Simulation summary

When Rh(SH)S (R3m) is calculated with r²SCAN+rVV10 shifted to the HSE06 gap, the static refractive index n(0) is 2.90, the high-frequency relative permittivity is 8.41, the refractive index at a wavelength of 589 nm is 3.29, the long-wavelength Δn is 0.189, the birefringence value (Δn) at λ = 589 nm is 0.195 and the optical absorption edge at 1 μm⁻¹ (direct transitions only) is 2.43 eV. We ran r²SCAN+rVV10 shifted to the HSE06 gap on C7H7BrN2O (P2_1) and found that its static refractive index n(0) is 1.79, its high-frequency relative permittivity is 3.21, its refractive index at a wavelength of 589 nm is 1.84, its long-wavelength Δn is 0.134, its birefringence value (Δn) at λ = 589 nm is 0.157 and its Abbe number is 23. When C8H4O4Sn (C2) is calculated with r²SCAN+rVV10 shifted to the HSE06 gap, the static refractive index n(0) is 1.90, the high-frequency relative permittivity is 3.61, the refractive index at a wavelength of 589 nm is 1.97, the long-wavelength Δn is 0.215, the birefringence value (Δn) at λ = 589 nm is 0.251 and the Abbe number is 18. When Rb3Ti2Br9 (Cmc2_1) is calculated with r²SCAN+U+rVV10 shifted to the HSE06 gap, the static refractive index n(0) is 1.89, the high-frequency relative permittivity is 3.57, the refractive index at a wavelength of 589 nm is 1.97, the long-wavelength Δn is 0.025, the birefringence value (Δn) at λ = 589 nm is 0.044 and the optical absorption edge at 1 μm⁻¹ (direct transitions only) is 2.43 eV. When AgAuHF6 (P1) is calculated with r²SCAN shifted to the HSE06 gap, the static refractive index n(0) is 1.77, the high-frequency relative permittivity is 3.14, the refractive index at a wavelength of 589 nm is 1.89, the long-wavelength Δn is 0.282, the birefringence value (Δn) at λ = 589 nm is 0.393 and the optical absorption edge at 1 μm⁻¹ (direct transitions only) is 2.70 eV. We ran r²SCAN+rVV10 shifted to the HSE06 gap on FrPH (P1) and found that its static refractive index n(0) is 1.94, its high-frequency relative permittivity is 3.77, its refractive index at a wavelength of 589 nm is 2.06, its long-wavelength Δn is 0.163, its birefringence value (Δn) at λ = 589 nm is 0.208 and its optical absorption edge at 1 μm⁻¹ (direct transitions only) is 2.62 eV. When In4GaBr5 (I4/m) is calculated with r²SCAN+rVV10 shifted to the HSE06 gap, the static refractive index n(0) is 2.48, the high-frequency relative permittivity is 6.14, the refractive index at a wavelength of 589 nm is 2.84, the long-wavelength Δn is 0.003, the birefringence value (Δn) at λ = 589 nm is 0.004 and the optical absorption edge at 1 μm⁻¹ (direct transitions only) is 1.89 eV. We ran r²SCAN shifted to the HSE06 gap + SOC on TlY(CO3)2 (C2/c) and found that its static refractive index n(0) is 1.81, its high-frequency relative permittivity is 3.26, its refractive index at a wavelength of 589 nm is 1.83, its long-wavelength Δn is 0.132, its birefringence value (Δn) at λ = 589 nm is 0.140 and its Abbe number is 40. We ran r²SCAN+rVV10 shifted to the HSE06 gap on Fr3Ag3As2 (R-3m) and found that its static refractive index n(0) is 2.68, its high-frequency relative permittivity is 7.20, its refractive index at a wavelength of 589 nm is 3.28, its long-wavelength Δn is 0.026, its birefringence value (Δn) at λ = 589 nm is 0.102 and its optical absorption edge at 1 μm⁻¹ (direct transitions only) is 2.03 eV. When SrCuF5 (C2/c) is calculated with r²SCAN shifted to the HSE06 gap, the static refractive index n(0) is 1.60, the high-frequency relative permittivity is 2.55, the refractive index at a wavelength of 589 nm is 1.65, the long-wavelength Δn is 0.160, the birefringence value (Δn) at λ = 589 nm is 0.219 and the Abbe number is 14. When YSb3Te6 (P2_1/m) is calculated with r²SCAN+rVV10 shifted to the HSE06 gap, the static refractive index n(0) is 4.32, the high-frequency relative permittivity is 18.6, the refractive index at a wavelength of 589 nm is 5.00, the long-wavelength Δn is 0.164, the birefringence value (Δn) at λ = 589 nm is 0.490 and the optical absorption edge at 1 μm⁻¹ (direct transitions only) is 0.91 eV. When La3AsO6 (Cmc2_1) is calculated with r²SCAN shifted to the HSE06 gap, the static refractive index n(0) is 1.98, the high-frequency relative permittivity is 3.91, the refractive index at a wavelength of 589 nm is 2.02, the long-wavelength Δn is 0.054, the birefringence value (Δn) at λ = 589 nm is 0.058 and the Abbe number is 32.